Computed values

When VAgZn2 [P4/mmm] (on the lattice of VAgAl2) is calculated with rMS-RPBEl, the density of states N(E) averaged over approximately EF ± 0.2 eV is 0.553 states/eV per atom and the mean carrier speed at the Fermi energy is 4.168 10⁵ m/s. When HfWSi [Fmmm, orthorhombic] is calculated with r2SCAN+SOC, the density of states N(E) averaged over approximately EF ± 0.2 eV is 0.541 states/eV per atom. When Ga4AlN4As [Imm2, orthorhombic] is calculated with r2SCAN+SOC, the density of states N(E) averaged over approximately EF ± 0.2 eV is 0.065 states/eV per atom. We ran r²SCAN on Cu3Au-type NbIr3 (+2% [111] uniaxial strain) and found that its density of states N(E) averaged over approximately EF ± 0.2 eV is 0.355 states/eV per atom, its mean carrier speed at the Fermi energy is 6.450 10⁵ m/s, its energy relative to the unstrained structure is 11.15 meV/atom and its uniaxial stress σ (positive in tension) is 11.85 GPa. We ran SCAN on Ir7Sn [Fm-3m, cubic] and found that its density of states N(E) averaged over approximately EF ± 0.2 eV is 0.645 states/eV per atom. When YB [R-3m, rhombohedral] is calculated with LDA, the density of states N(E) averaged over approximately EF ± 0.2 eV is 0.804 states/eV per atom and the mean carrier speed at the Fermi energy is 3.213 10⁵ m/s. We ran OFR2 on Ti2AgNiAl2 [P-6m2, hexagonal] and found that its density of states N(E) averaged over approximately EF ± 0.2 eV is 0.931 states/eV per atom. When rhombohedral V2O3 (under biaxial strain of -1% in the (10-10) plane) is calculated with optB88-vdW+U, the density of states N(E) averaged over approximately EF ± 0.2 eV is 0.151 states/eV per atom, the spin polarization near the Fermi level is 100 % and the maximum site-projected spin moment is 1.922 μB. In the lab, unstrained V2O3 (R-3c) shows an ordered moment of 1.2 μB (for V). When PdFeOTe [P4/nmm, tetragonal] (ε = -1.5% along [110], all other strain components zero) is calculated with PBEsol+SOC, the density of states N(E) averaged over approximately EF ± 0.2 eV is 0.788 states/eV per atom, the maximum site-projected spin moment is 2.774 μB and the highest atom-resolved orbital moment mL in absolute value is 0.075 μB. We ran GGA-PBEsol on Ta2C [P-31m] and found that its density of states N(E) averaged over approximately EF ± 0.2 eV is 0.365 states/eV per atom. We ran HISS+SOC on Cu3Ga2 [C2/m, monoclinic] and found that its density of states N(E) averaged over approximately EF ± 0.2 eV is 0.218 states/eV per atom. We ran LDA on Ti5MoCo4 [P4/mmm, tetragonal] ((110)-plane biaxial strain: +1.5%, cell clamped out of plane) and found that its density of states N(E) averaged over approximately EF ± 0.2 eV is 1.083 states/eV per atom. We ran r²SCAN on TiMo3 [P4/mmm, tetragonal] and found that its density of states N(E) averaged over approximately EF ± 0.2 eV is 0.776 states/eV per atom, its mean carrier speed at the Fermi energy is 5.603 10⁵ m/s, its directionally averaged bare plasma frequency is 7.485 eV, its ωp (basal plane) is 7.437 eV, its Drude ħω_p (c-axis component) is 7.579 eV and its direction-averaged ρλ is 6.437 10⁻¹⁶ Ω m². When Zr2MoRh [Fm-3m, cubic] is calculated with GGA-PBEsol, the density of states N(E) averaged over approximately EF ± 0.2 eV is 0.780 states/eV per atom, the mean carrier speed at the Fermi energy is 3.918 10⁵ m/s, the isotropic shear modulus μ (Hill approximation) is 73.65 GPa, the E_VRH is 193.9 GPa, the elastic constant C11 is 320.2 GPa and the elastic constant C12 is 103.7 GPa. When CoNi2Ga3 [P4/mmm, tetragonal] (at p = 8 GPa) is calculated with HSE, the density of states N(E) averaged over approximately EF ± 0.2 eV is 0.233 states/eV per atom. When TiRhCoZn [F-43m] (at 20 GPa) is calculated with r²SCAN, the density of states N(E) averaged over approximately EF ± 0.2 eV is 0.139 states/eV per atom.